Task: estimate the r2SCAN+rVV10 result for LaRh2(110) [Fd-3m] on an AlP(110) [F-43m] substrate (remark: this method failed a lab check: work of separation).
Answer: work of separation 2.44 J/m²

Q: What does r2SCAN+rVV10 with HSE06 band edges give for Ni(001) on CaCO3(10−14) (calcite structure)?
A: The electron barrier is 3.46 eV.

Q: What does r2SCAN+rVV10 give for R-3m RbLuS2(10-14) on P21/c As2Se3(010)?
A: The work of separation is 0.38 J/m², the shortest distance across is 3.23 Å and the interface dipole is -0.54 eV.

Task: estimate the a dielectric-dependent hybrid with spin–orbit coupling result for the SrZrO3/CaZr0.5Sn0.5O3 interface, pseudomorphic on KTaO3(001) (remark: this method failed a lab check: barrier for electrons).
Answer: electron barrier from the first layer into the second 0.595 eV

Q: What does r2SCAN+rVV10 give for Ir(111) on W2C(111) (ζ-Fe2N structure)?
A: The spacing is 1.72 Å.

Q: What does r2SCAN+rVV10 give for Ti6Ge5(010) [Ibam] on a HfSi2(010) [Cmcm] substrate?
A: The work of separation is 3.24 J/m², the shortest distance across is 2.50 Å and the contact potential is -1.50 eV.

Q: What does r2SCAN+rVV10 with HSE06 band edges give for the Tl(10-10)/1L-ZrNCl contact (remark: this method failed a lab check: a barrier's change between two contacts, against spectra)?
A: The electron barrier is 0.137 eV and the hole barrier is 2.744 eV.

Task: estimate the r²SCAN result for MoAl5 in contact with AlGaSb2(110).
Answer: interface energy 1.32 J/m²

Q: What does r2SCAN with HSE06 band edges give for a crystalline W3YN4 gate on HfSiO4, interfacial oxygen 7 nm⁻² (remark: a learned potential made the glass; doubtful)?
A: The hole barrier is 3.96 eV.

Task: estimate the r2SCAN with HSE06 band edges result for TaB2 in contact with AlGaN2(10-10) (remark: this method failed its lab check).
Answer: electron barrier 1.16 eV and hole barrier 3.03 eV

Task: estimate the r2SCAN+rVV10 result for CrB4(101) [Pnnm] on a BaI2(100) [Pnma] substrate (remark: this method failed a lab check: work of separation).
Answer: work of separation 0.53 J/m²

Task: estimate the r²SCAN result for a largely disordered Mg gate on HfO2, interfacial oxygen 4.5 nm⁻² (remark: a learned potential made the glass; this method failed its lab check).
Answer: effective work function 3.272 eV

Task: estimate the HSE06 with spin–orbit coupling result for the Al0.25Ga0.75As0.5Sb0.5/Al0.6875Ga0.3125As0.8125Sb0.1875 interface, pseudomorphic on In0.875Ga0.125P(110).
Answer: electron barrier from the first layer into the second 0.106 eV, hole barrier from the first layer into the second 0.465 eV, calculated first layer's gap 1.092 eV and calculated second layer's gap 1.664 eV

Task: estimate the r2SCAN+rVV10 result for YSi(010) [Cmcm] on a Sb2Te3(0001) [R-3m] substrate.
Answer: shortest distance across 3.18 Å and interface dipole -1.59 eV

Q: What does r2SCAN+rVV10 with HSE06 band edges give for Na2HgO2(001) [I4/mmm]/Cu2MgSiSe4(110) [Pmn21]?
A: The valence offset (film less substrate) is -0.71 eV and the conduction offset (film less substrate) is -0.04 eV.

Task: estimate the r2SCAN+rVV10 result for Os(0001) on ZrO2(100) (polar orthorhombic hafnia structure) (remark: this method failed a lab check: a work of adhesion's change between two substrates).
Answer: work of separation 1.77 J/m², work of adhesion (at most twice the metal's surface energy) 1.77 J/m² and contact angle 121 degrees

Task: estimate the r²SCAN result for a Cd3Ta gate on ZrO2 (remark: a learned potential made the glass).
Answer: work function of the parted electrode 3.869 eV and unrelaxed work of separation 0.728 J/m²

Q: What does r2SCAN+rVV10 give for Nb5Se4(110) [I4/m] on an AuSn(10-10) [P63/mmc] substrate?
A: The work of separation is 0.91 J/m², the shortest distance across is 2.84 Å and the contact potential is -0.45 eV.

Task: estimate the r2SCAN+rVV10 with HSE06 band edges result for Ta2Ni(101) [I4/mcm] on a SrMg2N2(0001) [P-3m1] substrate (remark: this method failed a lab check: a barrier's change between two metals on one substrate).
Answer: electron barrier 0.83 eV and hole barrier 2.12 eV

Task: estimate the r2SCAN with hybrid band edges result for amorphous Si0.6Zn0.4O0.97N0.42 on GaN (remark: a learned potential made the glass).
Answer: hole barrier -0.089 eV

Q: What does r²SCAN give for Ta2Si on Si(001), with segregated Ba?
A: The interface energy is 1.31 J/m².

Q: What does r2SCAN+rVV10 give for HfB2(11-20) [P6/mmm] on a Cu2ZnGeSe4(001) [I-42m] substrate (remark: this method failed a lab check: work of separation)?
A: The work of separation is 2.17 J/m².

Task: estimate the r2SCAN+rVV10 result for Ir3Si(101) [I4/mcm] on a SrPd5(0001) [P6/mmm] substrate.
Answer: work of separation 3.88 J/m², shortest distance across 2.46 Å and contact potential 0.04 eV

Q: What does r2SCAN+rVV10 give for Au(001) on W2C(101) (ζ-Fe2N structure)?
A: The work of separation is 3.25 J/m², the work of adhesion (at most twice the metal's surface energy) is 2.79 J/m², the contact angle is 0 degrees and the spacing is 1.89 Å.